Within BEEF-vdW, Vac_Mg (q = 0) (site 3 of 3) in Mg5Ni3O8 (R-3m) (32 atoms/cell) is found to have a total magnetic moment per cell of 10 μB and a largest local magnetic moment (spin contribution) of 1.547 μB.